* Mo4VGeSi2(101) surface (space group I4/mcm), 8.6 Å film: HSE calculated band gap 0.00 eV
* Ga3In3S2Te4 (space group Cm), nanosheet, 3 layers: r2SCAN+D3(BJ) calculated band gap 1.35 eV